dissociative (e,2e) reaction of gas-phase LiF leading to F⁺ and atomic Li by ωB97M-V//ωB97X-D3(BJ) (remark: not checked against measurements) → thermochemical threshold at 0 K 23.31 eV